r2SCAN+U run on SrFeRuO6 (space group P312, #149) finished: average self-force constant of Sr = 91 N/m, average self-force constant of Fe = 446 N/m, average self-force constant of Ru = 541 N/m, average self-force constant of O = 207 N/m
r²SCAN run on Ga2TaSbO8 (space group Cmmm, #65) finished: average self-force constant of Ga = 245 N/m, average self-force constant of Ta = 467 N/m, average self-force constant of Sb = 571 N/m, average self-force constant of O = 245 N/m
r²SCAN run on Li16Nb2ON8 (space group R-3, #148) finished: average self-force constant of Li = 82 N/m, average self-force constant of Nb = 637 N/m, average self-force constant of O = 136 N/m, average self-force constant of N = 213 N/m
r²SCAN run on hexagonal elpasolite Cs2NaAlF6 finished: average self-force constant of Cs = 46 N/m, average self-force constant of Na = 60 N/m, average self-force constant of Al = 375 N/m, average self-force constant of F = 112 N/m
r2SCAN+rVV10 run on Sn3Se2S2 (space group C2/m, #12) finished: average self-force constant of Sn = 92 N/m, average self-force constant of Se = 74 N/m, average self-force constant of S = 98 N/m
r2SCAN+rVV10 run on vacancy-ordered double perovskite cesium hexaiodohafnate finished: average self-force constant of Cs = 15 N/m, average self-force constant of Hf = 146 N/m, average self-force constant of I = 54 N/m
r²SCAN run on Li2CaGeO4 (space group I-42m) finished: average self-force constant of Li = 85 N/m, average self-force constant of Ca = 121 N/m, average self-force constant of Ge = 599 N/m, average self-force constant of O = 226 N/m
r²SCAN run on BiAu3O6 (space group C2/m) finished: average self-force constant of Bi = 125 N/m, average self-force constant of Au = 441 N/m, average self-force constant of O = 214 N/m
r2SCAN+rVV10 run on BaS3 (space group P-421m) finished: average self-force constant of Ba = 67 N/m, average self-force constant of S = 134 N/m
r²SCAN run on KNdPdO3 (space group C2/m) finished: average self-force constant of K = 46 N/m, average self-force constant of Nd = 199 N/m, average self-force constant of Pd = 329 N/m, average self-force constant of O = 159 N/m
r²SCAN run on Cu2ZnSiTe2Se2 (space group Fmm2, #42) finished: average self-force constant of Cu = 69 N/m, average self-force constant of Zn = 77 N/m, average self-force constant of Si = 187 N/m, average self-force constant of Te = 144 N/m, average self-force constant of Se = 131 N/m
r²SCAN run on KVO2(SO4) (space group P212121, #19) finished: average self-force constant of K = 29 N/m, average self-force constant of V = 651 N/m, average self-force constant of S = 1221 N/m, average self-force constant of O = 335 N/m